Simulation summary

When IrMnO<sub>4</sub> in #12 is calculated with MACE-MPA-0 (machine-learned potential) (remark: doubtful: it includes the strain energy of another functional's geometry), the total-energy difference E − E_P21 is 11.90 meV per atom.